DFT results

* amorphous In-Ga-Zn oxide (In:Ga:Zn = 2:1:3), In atom (bonded to 6 O; 3.98 Å from the defect) at an O vacancy holding one H (charge -1; as H on metal; the missing O was bonded to 1 In and 3 Zn; nearest metals In at 1.6 Å, Zn at 2.0 Å, Zn at 2.0 Å, Zn at 2.2 Å and Zn at 3.1 Å): HSE06 on r2SCAN geometries (remark: such values missed their lab check, which had only other elements; a learned potential made the glass; it may ionize in a larger cell; metals trap two of the electrons, and in HSE06 such forms are almost never as stable as charge +1) QCC C_Q for In-115 148 MHz